3C-SiC, Na in an interstitial position (Na$_{\mathrm{i}}$), charge +1, no free-carrier scattering by HSE06 (partly with r2SCAN force constants) + T-matrix and Boltzmann transport (remark: the same calculation in r2SCAN missed its lab check on dopants that give free carriers; the defect's scattering is probably a little low; may not be converged in the phonon mesh) => threshold defect concentration (lowering the lattice thermal conductivity at 300 K by 10%) 6.8e+18 cm⁻³, threshold defect concentration (lowering the lattice thermal conductivity at 300 K by 50%) 1.2e+20 cm⁻³